First-principles data

With HSE06 on r2SCAN+rVV10 geometries, we obtain for polar Pca2₁ ZrO₂ containing Sb on 6.25% of cation sites together with compensating O-site vacancies on 1.56% of O sites (unstressed, one Zr₃₀Sb₂O₆₃ SQS, +P to −P along the lowest unconstrained path located, 32 f.u. switched) (remark: not checked against measurements) a switching barrier of 33.1 meV per formula unit. With HSE06 on r2SCAN+rVV10 geometries, we obtain for polar orthorhombic (Pca21) ZrO2 with Ba on 3.12% of the cation sites and compensating vacancies on 1.56% of the O sites ((111) film at 0% biaxial strain, one quasi-random Zr31BaO63 cell, lowest unconstrained path found for polarization reversal in 32 formula units) (remark: not checked against measurements) a switching barrier of 49.9 meV per formula unit. Calculations on wurtzite-type GaN with magnesium substituted on 25% and niobium on 12.5% of the cation sites (zero stress, single Ga₃₀Mg₁₂Nb₆N₄₈ SQS, homogeneous polarization switching via the nonpolar h-BN-like phase) with DFT-LDA (remark: not checked against measurements) yield a switching barrier of 189.5 meV per formula unit, an energy of the reversed state relative to the start, with the dopants left in place of 1.0 meV per formula unit and a spontaneous polarization (half the charge switched along c) of 127.0 μC/cm². Calculations on wurtzite Al0.83Sc0.17N with Gd on 12.5% of the cation sites (stress-free, one quasi-random Al34Sc8Gd6N48 cell, lowest unconstrained path found for polarization reversal in 48 formula units) with HSE06 on r2SCAN+rVV10 geometries (remark: not checked against measurements) yield a switching barrier of 36.9 meV per formula unit. With DFT-LDA, we obtain for polar Pca2₁ HfO₂ containing Ca on 3.12% of cation sites together with compensating O-site vacancies on 1.56% of O sites (-1% biaxially strained (001) film, disorder represented by a single Hf₃₁CaO₆₃ SQS, concerted polarization flip, polar and spacer layers exchanging roles) (remark: not checked against measurements) a switching barrier of 72.3 meV per formula unit, an energy of the reversed state relative to the start, with the dopants left in place of 23.0 meV per formula unit and a spontaneous polarization (half the charge switched along c) of 55.1 μC/cm². With HSE06 on r2SCAN+rVV10 geometries, we obtain for polar orthorhombic (Pca21) Hf₀.₅Zr₀.₅O₂ with Te on 3.12% of the cation sites (zero external stress, single Zr₁₆Hf₁₅TeO₆₄ SQS cell, concerted ferroelectric switching by O migration across the cation layers via Pbcm) (remark: not checked against measurements) a switching barrier of 184.0 meV per formula unit. Calculations on B-doped wurtzite GaN with B on 8.33% of cation sites ((0001) epitaxial film, -1% biaxial strain, alloy modeled by one Ga₄₄B₄N₄₈ SQS, polarization reversal of 48 formula units along the lowest path found without constraints) with DFT-LDA (remark: not checked against measurements) yield a switching barrier of 125.6 meV per formula unit. Calculations on polar Pca2₁ Hf₀.₅Zr₀.₅O₂ containing Ga on 12.5% of cation sites together with compensating O-site vacancies on 3.12% of O sites (zero external stress, single Hf₁₄Zr₁₄Ga₄O₆₂ SQS cell, concerted ferroelectric switching by O migration across the cation layers via Pbcm) with HSE06 on r2SCAN+rVV10 geometries (remark: not checked against measurements; includes an atom's hop to another site) yield a switching barrier of 170.1 meV per formula unit.